Calculated properties

Cu4Ga3AlO8 (space group #10), Pb(Cu) (site 1 of 2), on 1 of 8 sublattice sites | r2SCAN+rVV10+SOC (remark: doubtful: it includes the strain energy of another functional's geometry) | substitution energy 1.35 eV
HfZr2TiSe8 (space group #156), Te(Se) (site 7 of 8), on 1 of 32 sublattice sites | PET-MAD-S 1.6+D3(BJ) (machine-learned potential) | substitution energy 0.84 eV
CuFeSb(1 0 0) surface (space group #129), thickness t = 9.6 Å | r2SCAN+rVV10 | net magnetic moment 0.95 μB per atom
Mn3Fe2Co2 (space group R-3m) | PBEsol | computed band gap 0.00 eV